First-principles data

Compound & System & Theory & Remark & In 3d5/2 binding energy shift relative to the substrate peak [eV] \\
\hline
amorphous InGaZnO4 with 6.9 OH per nm² & In atom (bonded to 3 Cl, and to 2 O of the surface) of intact adsorbed InCl3, coverage 0.86 per nm² & HSE06 ΔSCF on r2SCAN+rVV10 geometries & its lab check passed, but had no case like this; one small patch, and a learned potential made the glass; the surface is metastable, as it has a lower form; partly dissociated, with a bond stretched by over 18%; a bond of the surface opens & 1.35 \\
bare InP (110) substrate & surface In atom (bonded to 3 P, and to Cl of the adsorbate; 0.4 Å below the adsorbate-free surface's top heavy atom; one of 2 alike) beside intact adsorbed HfCl4, at a coverage of 0.68/nm² & HSE06 ΔSCF on r2SCAN+rVV10 geometries & its lab check passed, but had no case like this & 0.07 \\